Calculated properties

Q: What does r2SCAN-D4//ωB97X-D3(BJ) give for gaseous Te(iPr) (name: isopropyltellurium) (remark: not checked against measurements)?
A: The anion vertical detachment energy is 1.73 eV.

Task: estimate the B2GP-PLYP-D3(BJ)//ωB97X-D3(BJ) result for gaseous ReBr (name: rhenium monobromide) (remark: not checked against measurements).
Answer: anion vertical detachment energy 1.99 eV